DFT (PBEsol) gives a substitutional Zn impurity at the Al site (Zn_Al) in Hf₃Rh₂CuGaAl₂ (space group Cm) (sublattice concentration 1/6) a ΔE_sub of 0.52 eV.
r2SCAN meta-GGA gives Ta₃Si (space group I4̄) an a-axis lattice constant of 10.26 angstrom, a c lattice constant of 5.116 angstrom, a volumetric mass density of 14.09 g/cm³, an average nearest-neighbor distance of 2.583 angstrom and a shortest nearest-neighbor distance of 2.578 angstrom. In experiments on Ta3Si (PTi3 type, P42/n), the density is 14.11 g/cm³.
DFT-LDA predicts that Ni₄Ag₃In₃ (space group P3̄m1) has a near-Fermi-level density of states (DOS, window half-width ≈ 0.4 eV) of 0.580 states/eV per atom.
r²SCAN+D3(BJ)-ATM predicts that Zr₃Ga₃Al (space group C2/m) has a computed electronic band gap of 0.00 eV.
HSE06 hybrid DFT predicts that Ta₂VRu₅ (space group Pbam) (remark: doubtful: it includes the strain energy of another functional's geometry) has an enthalpy of formation of -0.53 eV per atom.
r2SCAN meta-GGA gives a substitutional Cu impurity at the Zn site (Cu_Zn) (site 3 of 4) in Cd₄Zn₄S₇Se (space group P3m1) (sublattice concentration 1/12) a ΔE_sub of 2.04 eV.
DFT (PBEsol) predicts that Cs₄CuAgAs₂ (space group C2/m) has an enthalpy of formation of -0.34 eV per atom.
DFT (PBEsol) gives a substitutional Ge impurity at the In site (Ge_In) (14-fold site) in Y₅AgIn₄ (space group P4/mmm) (sublattice concentration 1/16) a ΔE_sub of -0.28 eV.
TASK gives Cu₂CdHfS₄ (space group Fmm2) a hole effective mass (harmonic mean over directions) of 1.397 m_e.
r²SCAN+SOC predicts that the (101) surface of CaIr2Zn4 (space group I4/mmm) (4.1 Å film) (remark: doubtful: it includes the strain energy of another functional's geometry) has a surface energy σ of 1.43 J/m².
SCAN+rVV10 gives neutral antisite Al on the As sublattice (Al_As) (next to 4 Al) in InAl₄P₂As₃ (space group I4̄m2) (cell size N_atoms = 30) a total magnetic moment per cell of 2 μ_B and a maximum local spin moment of 0.170 μ_B.
DFT (PBEsol) gives Pt₂In₃Ga (space group Pn3̄m) an enthalpy of formation of -0.48 eV per atom.
MS1 predicts that a (0001)-oriented film of Sc₄Co₂Au (film thickness ~14 Å, plane indexed on the ordered lattice, Ti replacing the outermost Sc atoms) (remark: doubtful: the run may have ended in a false, metastable or unconverged electronic or spin state) has a net spin moment of 0.05 μB/atom.
HSE06 hybrid DFT gives neutral antisite Zr on the I sublattice (Zr_I) (3-fold site) in Zr₆BI₁₂ (space group R3̄) (pure-element reservoirs, 38-atom supercell) (remark: doubtful: it includes the strain energy of another functional's geometry) an energy of formation of 4.84 eV.
HSE06 hybrid DFT predicts that a substitutional Bi impurity at the vanadium site (Bi_V) (site 2 of 3) in Ba₅V₅O₁₄ (space group P3̄m1) (sublattice concentration 1/5) has a near-Fermi-level density of states (DOS, window half-width ≈ 0.4 eV) of 0.085 states/eV per atom, a spin polarisation of the electronic states near the Fermi level of 99.11 %, a total magnetic moment per cell of 1 μ_B and a maximum local spin moment of 1.426 μ_B.
r²SCAN+rVV10 gives S substituting for Br (site 1 of 4) in MoBr3 (space group Pmmn) (1 in 24) an a-axis lattice constant of 6.105 angstrom, a b of 11.36 angstrom, a c lattice constant of 6.575 angstrom, an average distance from the impurity site to the 2 nearest atoms of 2.310 angstrom and a relative variation of the volume per atom of -0.822 %.
r²SCAN0 predicts that BaPbAl₄S₈ (space group P422) has a computed electronic band gap of 4.95 eV.
DD-r²SCANH gives a neutral Hg-site vacancy (V_Hg) in Cd₂HgZnS₄ (space group P1) (cell size N_atoms = 32) (remark: doubtful: the moment doesn't fit the electron count, so bands are partly filled on this k-mesh) a computed widest gap in the density of states around EF of 1.647 eV, a computed highest occupied to lowest unoccupied eigenvalue gap of 0.000 eV, a total magnetic moment per cell of 1 μ_B and a maximum local spin moment of 0.212 μ_B.
rVV10 gives Sc₂CF₂ (space group P3̄m1) a Voigt–Reuss–Hill shear modulus of 59.04 GPa, an isotropic Young's modulus in the Voigt–Reuss–Hill (VRH) scheme of 142.6 GPa, a single-crystal elastic constant C11 of 255.6 GPa, a single-crystal elastic constant C12 of 73.17 GPa and a single-crystal elastic constant C13 of 56.82 GPa.
r²SCAN+SOC predicts that Ir₄Rh₄Zn₄Al₃In (space group P4̄2m) has a computed electronic band gap of 0.00 eV.
SevenNet-0 (machine-learned potential) gives BaSn₅Te₆ (010) (space group C2/m) (slab thickness = 13.6 Å) a surface energy σ of 0.21 J/m².
EV93 predicts that WIr₃Co₂ (space group C2/m) has a near-Fermi-level density of states (DOS, window half-width ≈ 0.2 eV) of 1.054 states/eV per atom, a spin polarisation of the electronic states near the Fermi level of -35.03 % and a maximum local spin moment of 1.516 μ_B.
HSE06 hybrid DFT predicts that the (11-20) surface of Rb3OI (space group P63/mmc) (7.7 Å film) has a computed minimum direct energy gap of 1.932 eV.
r²SCAN+D3(BJ)-ATM gives Se substituting for Br (site 1 of 4) in CsTlBr4 (space group P212121) (3.12% Se) a total magnetic moment per cell of 1 μ_B and a maximum local spin moment of 0.586 μ_B.
r²SCAN+SOC predicts that HfTiSi (101̄0) (space group P6̄2m) (slab thickness = 6.0 Å) has a surface energy σ of 2.58 J/m².
DFT (PBEsol) predicts that a (001)-oriented film of Ag₈Zn₂Ga (film thickness ~12 Å, plane indexed on the ordered lattice, Au replacing the outermost Ag atoms) has a near-Fermi-level density of states (DOS, window half-width ≈ 0.2 eV) of 0.352 states/eV per atom.
HSE06 hybrid DFT predicts that Ta₃NbC (110) (space group C2/m) (slab thickness = 12.5 Å) has a near-Fermi-level density of states (DOS, window half-width ≈ 0.2 eV) of 0.562 states/eV per atom.
HSE06 hybrid DFT predicts that Sc8CS4 (space group R-3m) has a near-Fermi-level density of states (DOS, window half-width ≈ 0.4 eV) of 0.409 states/eV per atom, a Voigt–Reuss–Hill shear modulus of 54.33 GPa, an isotropic Young's modulus in the Voigt–Reuss–Hill (VRH) scheme of 135.3 GPa, a single-crystal elastic constant C11 of 156.8 GPa, a single-crystal elastic constant C12 of 56.89 GPa and a single-crystal elastic constant C13 of 50.02 GPa.
B1WC gives a neutral H interstitial in SrPtO3 (space group Cmcm) (30-atom cell) a computed highest occupied to lowest unoccupied eigenvalue gap of 1.031 eV, a total magnetic moment per cell of 0.996 μ_B and a maximum local spin moment of 0.306 μ_B.
r²SCAN+rVV10 gives a substitutional Sn impurity at the Al site (Sn_Al) in NbCo₃Ni₃Al (space group Amm2) (sublattice concentration 1/4) a ΔE_sub of 1.20 eV.
r2SCAN meta-GGA predicts that Sr₂Pd (101) (space group I4/mcm) (slab thickness = 5.1 Å) has a near-Fermi-level density of states (DOS, window half-width ≈ 0.2 eV) of 0.538 states/eV per atom.
optB86b-vdW gives Cs₃KAg₂Sb₂ (space group Pm) a volume of 39.0 Å³ per atom.